Simulation summary

Compound; System; Method; Remark; Result
the gas-phase dissociation HfCl2(OEt) → HfCl2 + OEt; -; ωB97M-V//ωB97X-D3(BJ); "not checked against measurements; a structure keeps a stray imaginary mode"; BDE(0 K) 5.07 eV
OH-terminated amorphous SiO2 (4.1 OH nm⁻²); "pentakis(dimethylamido)tantalum adsorbed on a full inhibitor layer of acetic acid (bound by AcOH + OH* → C2H3O2* + H2O; 3.4 per nm²), less one molecule per cell,, 1.45 nm² cell"; transition-state theory on optB88-vdW//r2SCAN+rVV10; "not checked against measurements; one patch of a glass that a learned potential made; the slab has a lower form; with estimated vibrations"; "molecular desorption activation energy from the local Arrhenius slope at 250 °C 1.02 eV; log10 of the rate coefficient for molecular desorption in s⁻¹ at 150 °C 7.5; log10 of the rate coefficient for molecular desorption in s⁻¹ at 250 °C 9.9; log10 of the rate coefficient for molecular desorption in s⁻¹ at 350 °C 11.4"
gaseous WOBr; name: bromooxotungsten; ωB97M-V//ωB97X-D3(BJ); the doublet is spin-contaminated, so the true gap may differ much; electronic energy difference E(doublet) − E(quartet) 0.46 eV
atomic Cl adsorbed on bare Ru(10-10); coverage 1.09 per nm²; RPBE; the same calculation in r2SCAN+rVV10 missed its lab check; "adsorption energy E_ads (negative = exothermic) -3.53 eV; ΔE_ads relative to ½ Cl2(g) -2.23 eV"